DFT results

HSE06 run on LaScTeO6 (P-31c), (10-10) slab, terminated by Sc (out of ScTe), with 2 O, 2 O, Te (out of ScTe) and 2 O beneath, from the bulk band edges finished: ionization energy = 6.9 eV